Relaxed structures from a DFT study of CH3 adsorbed on Si-terminated tetragonal WSi2(112) precovered with 12.9 O per nm²

They can include metastable forms and reference structures, such as a clean host or a free molecule. Learned potentials proposed many of the starting structures, and made any amorphous part.

A slab (CH3O16Si60W24), relaxed in rev-vdW-DF2 with the first 48 atoms held:
104
Lattice="12.8777 0 0 -3.2607 9.6582 0 0 0 25" pbc="T T F"
Si 3.079 3.092 6
Si 9.518 3.092 6
Si -0.154 6.311 6
Si 6.285 6.311 6
Si 3.051 9.531 6
Si 9.49 9.531 6
Si 5.51 2.3 6.67
Si 11.949 2.3 6.67
Si 2.276 5.519 6.67
Si 8.715 5.519 6.67
Si -0.957 8.739 6.67
Si 5.482 8.739 6.67
W 1.479 1.485 7.322
W 7.918 1.485 7.322
W 4.685 4.705 7.322
W 11.124 4.705 7.322
W 1.451 7.924 7.322
W 7.89 7.924 7.322
Si 3.887 0.671 7.973
Si 10.326 0.671 7.973
Si 0.654 3.89 7.973
Si 7.093 3.89 7.973
Si 3.86 7.109 7.973
Si 10.299 7.109 7.973
Si 3.085 3.098 8.643
Si 9.524 3.098 8.643
Si -0.148 6.317 8.643
Si 6.29 6.317 8.643
Si 3.057 9.537 8.643
Si 9.496 9.537 8.643
W 5.493 2.283 9.294
W 11.932 2.283 9.294
W 2.26 5.503 9.294
W 8.699 5.503 9.294
W -0.973 8.722 9.294
W 5.465 8.722 9.294
Si 1.462 1.468 9.946
Si 7.901 1.468 9.946
Si 4.668 4.688 9.946
Si 11.107 4.688 9.946
Si 1.435 7.907 9.946
Si 7.874 7.907 9.946
Si 3.893 0.676 10.616
Si 10.332 0.676 10.616
Si 0.66 3.896 10.616
Si 7.099 3.896 10.616
Si 3.866 7.115 10.616
Si 10.304 7.115 10.616
W 9.523 3.083 11.183
W -0.159 6.324 11.188
W 6.273 6.327 11.225
W 3.064 9.531 11.182
W 9.502 9.535 11.217
W 3.107 3.119 11.253
Si 5.538 2.299 12.011
Si 8.699 5.57 12.021
Si 11.848 2.212 12.072
Si 2.15 5.479 12.06
Si -0.961 8.816 12.052
Si 5.372 8.665 12.166
Si 4.906 4.631 12.497
Si 11.179 4.746 12.534
Si 1.582 7.95 12.541
Si 8.07 1.482 12.553
Si 8.024 7.96 12.604
Si 1.647 1.591 12.66
W 7.245 3.85 13.137
W 10.414 7.117 13.126
W 10.317 0.552 13.241
W 4.05 0.678 13.173
W 0.519 3.87 13.182
W 3.784 6.936 13.259
O 6.029 0.634 14.439
O 9.146 3.866 14.473
O -0.515 7.082 14.554
Si -0.732 2.255 14.688
Si 6.903 5.674 14.745
Si -2.682 8.958 14.716
O 12.336 0.541 14.835
O 3.201 5.848 14.765
O 5.873 6.954 14.837
Si 9.669 5.466 14.925
Si 0.097 8.655 14.948
Si 6.667 2.179 14.981
Si 9.489 2.244 14.973
Si 2.972 8.695 14.969
Si 3.901 2.315 15.1
Si 2.03 4.661 15.056
Si -0.378 5.443 15.071
Si 5.957 8.662 15.277
O 8.237 5.951 15.693
O -1.358 9.229 15.682
O 10.923 2.485 15.823
O 2.916 3.428 15.761
O 1.525 8.42 15.813
O 4.362 8.791 15.846
O 8.073 1.975 15.862
O 5.324 2.542 15.918
O 11.021 5.286 15.872
O 0.918 5.341 16.123
H 7.991 8.407 16.72
C 6.95 8.727 16.861
H 10.211 0.089 17.273
H 6.478 8.053 17.593

A slab (CH3O16Si60W24), relaxed in rev-vdW-DF2 with the first 48 atoms held:
104
Lattice="12.8777 0 0 -3.2607 9.6582 0 0 0 25" pbc="T T F"
Si 3.079 3.092 6
Si 9.518 3.092 6
Si -0.154 6.311 6
Si 6.285 6.311 6
Si 3.051 9.531 6
Si 9.49 9.531 6
Si 5.51 2.3 6.67
Si 11.949 2.3 6.67
Si 2.276 5.519 6.67
Si 8.715 5.519 6.67
Si -0.957 8.739 6.67
Si 5.482 8.739 6.67
W 1.479 1.485 7.322
W 7.918 1.485 7.322
W 4.685 4.705 7.322
W 11.124 4.705 7.322
W 1.451 7.924 7.322
W 7.89 7.924 7.322
Si 3.887 0.671 7.973
Si 10.326 0.671 7.973
Si 0.654 3.89 7.973
Si 7.093 3.89 7.973
Si 3.86 7.109 7.973
Si 10.299 7.109 7.973
Si 3.085 3.098 8.643
Si 9.524 3.098 8.643
Si -0.148 6.317 8.643
Si 6.29 6.317 8.643
Si 3.057 9.537 8.643
Si 9.496 9.537 8.643
W 5.493 2.283 9.294
W 11.932 2.283 9.294
W 2.26 5.503 9.294
W 8.699 5.503 9.294
W -0.973 8.722 9.294
W 5.465 8.722 9.294
Si 1.462 1.468 9.946
Si 7.901 1.468 9.946
Si 4.668 4.688 9.946
Si 11.107 4.688 9.946
Si 1.435 7.907 9.946
Si 7.874 7.907 9.946
Si 3.893 0.676 10.616
Si 10.332 0.676 10.616
Si 0.66 3.896 10.616
Si 7.099 3.896 10.616
Si 3.866 7.115 10.616
Si 10.304 7.115 10.616
W 3.08 3.091 11.225
W 9.512 3.083 11.186
W -0.142 6.318 11.219
W 6.277 6.315 11.194
W 3.058 9.526 11.2
W 9.493 9.538 11.225
Si 5.491 2.327 11.993
Si 8.68 5.557 12.012
Si -0.976 8.801 12.045
Si 11.848 2.234 12.052
Si 2.228 5.436 12.129
Si 5.421 8.673 12.058
Si 8.03 1.483 12.539
Si 4.804 4.7 12.524
Si 11.163 4.753 12.539
Si 1.575 1.594 12.629
Si 1.613 7.956 12.562
Si 7.989 7.965 12.57
W 7.197 3.854 13.127
W 10.363 7.121 13.124
W 10.292 0.58 13.223
W 3.977 0.706 13.183
W 0.498 3.901 13.213
W 3.943 6.972 13.278
O 5.844 0.739 14.496
O 9.066 3.865 14.489
O -0.654 7.118 14.562
Si 12.041 2.281 14.688
Si 6.895 5.654 14.695
O 5.853 6.922 14.687
Si -2.878 8.968 14.655
O 12.132 0.536 14.802
Si 2.462 8.773 14.764
Si 9.615 5.468 14.92
O 3.173 5.984 14.888
Si -0.156 8.724 14.945
Si 9.404 2.24 14.967
Si 6.566 2.263 14.98
O 4.053 8.449 15.043
Si 5.802 8.665 15.007
Si 3.791 2.405 15.081
Si 2.009 4.83 15.084
Si -0.447 5.473 15.086
O 2.788 3.495 15.743
O 8.18 5.972 15.688
O -1.591 9.281 15.669
O 7.968 1.933 15.839
O 10.821 2.495 15.839
O 5.217 2.664 15.899
O 10.954 5.288 15.883
O 1.262 8.469 15.868
O 0.84 5.431 16.143
C 6.298 8.763 16.805
H 7.378 8.573 16.908
H 9.343 0.094 17.231
H 5.754 7.999 17.381

A slab (CH3O16Si60W24), relaxed in rev-vdW-DF2 with the first 48 atoms held:
104
Lattice="12.8777 0 0 -3.2607 9.6582 0 0 0 25" pbc="T T F"
Si 3.079 3.092 6
Si 9.518 3.092 6
Si -0.154 6.311 6
Si 6.285 6.311 6
Si 3.051 9.531 6
Si 9.49 9.531 6
Si 5.51 2.3 6.67
Si 11.949 2.3 6.67
Si 2.276 5.519 6.67
Si 8.715 5.519 6.67
Si -0.957 8.739 6.67
Si 5.482 8.739 6.67
W 1.479 1.485 7.322
W 7.918 1.485 7.322
W 4.685 4.705 7.322
W 11.124 4.705 7.322
W 1.451 7.924 7.322
W 7.89 7.924 7.322
Si 3.887 0.671 7.973
Si 10.326 0.671 7.973
Si 0.654 3.89 7.973
Si 7.093 3.89 7.973
Si 3.86 7.109 7.973
Si 10.299 7.109 7.973
Si 3.085 3.098 8.643
Si 9.524 3.098 8.643
Si -0.148 6.317 8.643
Si 6.29 6.317 8.643
Si 3.057 9.537 8.643
Si 9.496 9.537 8.643
W 5.493 2.283 9.294
W 11.932 2.283 9.294
W 2.26 5.503 9.294
W 8.699 5.503 9.294
W -0.973 8.722 9.294
W 5.465 8.722 9.294
Si 1.462 1.468 9.946
Si 7.901 1.468 9.946
Si 4.668 4.688 9.946
Si 11.107 4.688 9.946
Si 1.435 7.907 9.946
Si 7.874 7.907 9.946
Si 3.893 0.676 10.616
Si 10.332 0.676 10.616
Si 0.66 3.896 10.616
Si 7.099 3.896 10.616
Si 3.866 7.115 10.616
Si 10.304 7.115 10.616
W 3.104 3.126 11.249
W 9.521 3.083 11.182
W -0.157 6.332 11.185
W 6.28 6.327 11.223
W 3.071 9.524 11.184
W 9.496 9.534 11.207
Si 11.849 2.232 12.049
Si 5.534 2.302 12.013
Si 2.145 5.484 12.023
Si 8.708 5.575 12.035
Si 5.385 8.658 12.107
Si -0.986 8.837 12.058
Si 8.065 1.481 12.544
Si 4.907 4.646 12.494
Si 11.171 4.775 12.543
Si 1.565 7.959 12.552
Si 8.053 7.952 12.623
Si 1.655 1.596 12.689
W 7.25 3.849 13.136
W 10.402 7.131 13.15
W 10.332 0.55 13.235
W 4.044 0.684 13.171
W 0.518 3.87 13.173
W 3.779 6.959 13.277
O 6.016 0.638 14.443
O 9.177 3.847 14.456
O -0.52 7.082 14.529
O 12.344 0.556 14.646
Si -0.691 2.231 14.689
O 3.186 5.838 14.733
Si 5.653 8.598 14.708
Si 6.942 5.64 14.777
Si 9.685 5.452 14.932
Si 6.675 2.183 14.982
Si 9.518 2.235 14.986
Si 2.021 4.64 15.049
O 5.935 6.933 14.956
Si 0.035 8.673 14.956
Si 2.913 8.702 14.977
Si 3.904 2.309 15.108
Si -0.373 5.453 15.06
Si -2.917 8.768 15.192
O 8.256 5.866 15.746
O -1.347 9.195 15.727
O 10.957 2.473 15.822
O 2.926 3.433 15.766
O 1.484 8.438 15.822
O 4.374 8.806 15.794
O 8.086 1.971 15.851
O 5.332 2.547 15.919
O 11.04 5.278 15.878
O 0.926 5.346 16.111
H 8.004 8.373 16.73
C 9.088 8.517 16.831
H 9.497 7.656 17.377
H 9.266 9.426 17.429
